{"formula": "Mg segregated at the Σ9 (221)[1-10] symmetric tilt grain boundary in fcc Cu", "case": "solute on the Cu site 3.4 Å away from the interface plane, boundary area of 0.77 nm² per solute atom", "xc": "r2SCAN", "remark": "this method missed its lab check", "segregation energy from a substitutional site in bulk Cu (negative if bound) [eV]": -0.07}
{"formula": "In impurity at the coincidence-matched Cu(111)/Ta(110) (bcc) heterointerface", "case": "one solute atom per 0.78 nm², with Ta strained 3.1% and -2.7% to fit a 14:10 surface-cell match at 10.2° rotation", "xc": "RPBE", "remark": "not checked against measurements; an idealized interface, with no sites tried inside the Ta", "segregation energy from a substitutional site in bulk Cu (negative if bound) (most stable site) [eV]": -0.33}